Calculated properties

Within r2SCAN meta-GGA, the hexagonal Zr2AgZn6(11-20) surface (#191) (7.6 Å thick film) is found to have a vacuum work function of 4.55 eV.